* InSb5Se4Te5 in Cm, sheet, 2 layers: r2SCAN+D3(BJ) energy of cleavage 0.30 J/m²